DFT (r2SCAN) run on Mo2WO9 (space group Cmmm) (remark: doubtful: the cell and its end members may not have kept one structure) finished: enthalpy of mixing ΔH_mix from the P6/mmm end members WO3 and MoO3 = 0.937 meV atom⁻¹
PET-OMAD-S (machine-learned potential) run on MoW2O9 (space group Cmmm) (remark: doubtful: the cell and its end members may not have kept one structure) finished: enthalpy of mixing ΔH_mix from the P6/mmm end members WO3 and MoO3 = 1.268 meV atom⁻¹